Calculated properties

compound & space group & system & experiment & theory & result \\
\hline
α-germanium(II) telluride & - & - & refractive index = 6 (polycrystal, 298 K, zero-frequency limit, electronic part only) & an independent-particle absorption spectrum (r2SCAN+rVV10, shifted to G0W0's gap) & spread in the absorption edge across light polarizations 0.14 eV; maximum theoretical power conversion efficiency (PCE) of a solar absorber layer 500 nm thick 19.5 %; α at λ = 1064 nm 5.71 per μm; birefringence Δn at 1064 nm 1.695; index of refraction n for 1064 nm light 7.94; theoretical optical absorption edge minus bandgap 0.27 eV \\
BaMgAs2O7 & P21/c & gap: G0W0, wavelength: 205, thickness: 500 & - & r2SCAN+rVV10 with independent particles and G0W0's gap & spread in the absorption edge across light polarizations 0.46 eV; α at λ = 205 nm 0.00 per μm; IPA optical dielectric constant 2.73; Abbe number V_d 73.8 \\
Cl2 O5 W2 & Cmm2 & - & - & r2SCAN+D4 with independent particles and HSE06's gap & spread in the absorption edge across light polarizations 1.16 eV \\
Ge2 S5 Sr1 & Fd3̄m & - & - & r2SCAN+rVV10 with independent particles and HSE06's gap & spread in the absorption edge across light polarizations 0.00 eV; α at λ = 589 nm 0.00 per μm \\
dilead oxide carbonate (Pb₂O(CO₃)) & P2₁2₁2₁ & gap: HSE06, wavelength: 589, thickness: 500 & - & r2SCAN+rVV10 with independent particles and HSE06's gap & spread in the absorption edge across light polarizations 0.26 eV; α at λ = 589 nm 0.00 per μm; maximum theoretical power conversion efficiency (PCE) of a solar absorber layer 500 nm thick 0.0 %; IPA optical dielectric constant 4.38; Abbe number V_d 23.4 \\
Ba2 Hf1 O6 Sb1 & R3m & gap: G0W0, wavelength: 589, thickness: 500 & - & r2SCAN with independent particles and G0W0's gap & spread in the absorption edge across light polarizations 0.00 eV; α at λ = 589 nm 0.00 per μm; IPA optical dielectric constant 4.28; Abbe number V_d 24.3 \\
Sc2(CN2)3 & P63/mcm & gap: HSE06, wavelength: 589, thickness: 500 & - & r2SCAN with independent particles and HSE06's gap & spread in the absorption edge across light polarizations 0.27 eV; α at λ = 589 nm 0.00 per μm; maximum theoretical power conversion efficiency (PCE) of a solar absorber layer 500 nm thick 0.0 %; IPA optical dielectric constant 4.14; Abbe number V_d 16.8 \\
I7 Nb3 Te1 & P3m1 & gap: G0W0, wavelength: 1064, thickness: 500 & - & r2SCAN+rVV10 with independent particles and G0W0's gap & spread in the absorption edge across light polarizations 0.05 eV; IPA optical dielectric constant 9.00 \\
CaGe2S5 & Fd-3m & - & - & r2SCAN+rVV10 with independent particles and HSE06's gap & spread in the absorption edge across light polarizations 0.00 eV; α at λ = 589 nm 0.00 per μm \\
barium trisulfide (BaS₃) & P4̄2₁m & gap: HSE06, wavelength: 589, thickness: 500 & - & r2SCAN with independent particles and HSE06's gap & spread in the absorption edge across light polarizations 0.67 eV; α at λ = 589 nm 0.00 per μm; maximum theoretical power conversion efficiency (PCE) of a solar absorber layer 500 nm thick 9.7 %; IPA optical dielectric constant 5.54 \\
Li2 O4 Si1 Tl2 & C2 & gap: G0W0, wavelength: 589, thickness: 500 & - & r2SCAN with independent particles and G0W0's gap & spread in the absorption edge across light polarizations 0.00 eV; α at λ = 589 nm 0.00 per μm; IPA optical dielectric constant 3.70; Abbe number V_d 25.6 \\
F8 Hg3 Mo1 O2 Ti1 & Pc & gap: G0W0, wavelength: 589, thickness: 500 & - & r2SCAN with independent particles and G0W0's gap & spread in the absorption edge across light polarizations 0.08 eV; α at λ = 589 nm 0.00 per μm; IPA optical dielectric constant 3.49; Abbe number V_d 21.5 \\
Ba2 Ge1 Mg3 Sb2 & P6₃/mmc & gap: HSE06, wavelength: 589, thickness: 50 & - & r2SCAN with independent particles and HSE06's gap & spread in the absorption edge across light polarizations 0.08 eV; α at λ = 589 nm 27.24 per μm; maximum theoretical power conversion efficiency (PCE) of a solar absorber layer 50 nm thick 13.6 %; IPA optical dielectric constant 11.61 \\
CaLa2GeCl4 & R-3m & - & - & an independent-particle absorption spectrum (r2SCAN+rVV10, shifted to G0W0's gap) & spread in the absorption edge across light polarizations 0.20 eV; maximum theoretical power conversion efficiency (PCE) of a solar absorber layer 500 nm thick 25.3 %; α at λ = 1064 nm 0.00 per μm; birefringence Δn at 1064 nm 0.612; index of refraction n for 1064 nm light 3.02; theoretical optical absorption edge minus bandgap 0.26 eV \\
caesium tetrachlorogallate (CsGaCl₄) & I4₁/a & gap: HSE06, wavelength: 589, thickness: 500 & - & r2SCAN+rVV10 with independent particles and HSE06's gap & spread in the absorption edge across light polarizations 0.25 eV; α at λ = 589 nm 0.00 per μm; IPA optical dielectric constant 2.64; Abbe number V_d 47.4 \\
Cl2 O1 Si2 & C2/m & - & - & r2SCAN+D4 with independent particles and HSE06's gap & spread in the absorption edge across light polarizations 3.26 eV \\
potassium diiodoargentate(I) (KAgI₂) & Cmc2₁ & gap: HSE06, wavelength: 589, thickness: 500 & - & r2SCAN+rVV10 with independent particles and HSE06's gap & spread in the absorption edge across light polarizations 0.21 eV; α at λ = 589 nm 0.00 per μm; IPA optical dielectric constant 3.93; Abbe number V_d 16.3 \\
Cd3 Cl6 S8 Ti4 & P3̄ & - & - & r2SCAN+D4 with independent particles and HSE06's gap & spread in the absorption edge across light polarizations 1.22 eV \\
Cu1 K1 O1 & Cmcm & - & - & r2SCAN with independent particles and HSE06's gap & spread in the absorption edge across light polarizations 1.82 eV \\
Ca2 S6 Sn1 Sr3 & P1 & gap: HSE06, wavelength: 589, thickness: 500 & - & r2SCAN with independent particles and HSE06's gap & spread in the absorption edge across light polarizations 0.49 eV; α at λ = 589 nm 0.00 per μm; maximum theoretical power conversion efficiency (PCE) of a solar absorber layer 500 nm thick 7.0 %; IPA optical dielectric constant 5.46 \\
TaNbTe2I2 & Cm & gap: own, wavelength: 1385, thickness: 500 & - & r2SCAN+rVV10 with independent particles and r2SCAN+rVV10's gap & spread in the absorption edge across light polarizations 0.00 eV; α at λ = 1385 nm 3.50 per μm; maximum theoretical power conversion efficiency (PCE) of a solar absorber layer 500 nm thick 16.6 %; IPA optical dielectric constant 14.79 \\
zincite (zinc monoxide) & - & gap: G0W0, wavelength: 589, thickness: 500 & electronic permittivity = 3.7 (wurtzite, 298 K) & r2SCAN with independent particles and G0W0's gap & spread in the absorption edge across light polarizations 0.09 eV; α at λ = 589 nm 0.00 per μm; maximum theoretical power conversion efficiency (PCE) of a solar absorber layer 500 nm thick 5.9 %; IPA optical dielectric constant 3.66; Abbe number V_d 12.0 \\
Cl1 Sc1 Te1 & Pmmn & - & - & r2SCAN+D4 with independent particles and HSE06's gap & spread in the absorption edge across light polarizations 0.79 eV \\
Ag1 Mg1 S3 Y1 & P3m1 & gap: HSE06, wavelength: 589, thickness: 500 & - & PBEsol with independent particles and HSE06's gap & spread in the absorption edge across light polarizations 0.05 eV; α at λ = 589 nm 0.00 per μm; maximum theoretical power conversion efficiency (PCE) of a solar absorber layer 500 nm thick 2.4 %; IPA optical dielectric constant 5.85; Abbe number V_d 12.6 \\
B1 F1 O3 Pb2 & P1 & gap: HSE06, wavelength: 589, thickness: 500 & - & r2SCAN with independent particles and HSE06's gap & spread in the absorption edge across light polarizations 0.19 eV; α at λ = 589 nm 0.00 per μm; maximum theoretical power conversion efficiency (PCE) of a solar absorber layer 500 nm thick 0.0 %; IPA optical dielectric constant 4.04; Abbe number V_d 23.2 \\
F5 Hf1 Na1 & Cmcm & gap: HSE06, wavelength: 589, thickness: 500 & - & r2SCAN with independent particles and HSE06's gap & spread in the absorption edge across light polarizations 0.13 eV; α at λ = 589 nm 0.00 per μm; IPA optical dielectric constant 2.09; Abbe number V_d 92.0 \\
SiClF2 & P-1 & gap: HSE06, wavelength: 589, thickness: 500 & - & r2SCAN with independent particles and HSE06's gap & spread in the absorption edge across light polarizations 3.34 eV; α at λ = 589 nm 0.00 per μm; maximum theoretical power conversion efficiency (PCE) of a solar absorber layer 500 nm thick 5.7 %; IPA optical dielectric constant 2.54; Abbe number V_d 7.0 \\
Al1 F1 Li2 O2 & P3̄m1 & gap: HSE06, wavelength: 589, thickness: 500 & - & r2SCAN with independent particles and HSE06's gap & spread in the absorption edge across light polarizations 0.37 eV; α at λ = 589 nm 0.00 per μm; IPA optical dielectric constant 2.51; Abbe number V_d 95.2 \\
Al2 Cl6 S6 Ti3 & P3̄1m & - & - & r2SCAN+D4 with independent particles and HSE06's gap & spread in the absorption edge across light polarizations 0.87 eV \\
rhombohedral BaTiO3 & R3m & gap: G0W0, wavelength: 589, thickness: 500 & BaTiO3 (P4mm): electronic permittivity = 5.4 & r2SCAN+rVV10 with independent particles and G0W0's gap & spread in the absorption edge across light polarizations 0.03 eV; α at λ = 589 nm 0.00 per μm; IPA optical dielectric constant 4.84; Abbe number V_d 24.9 \\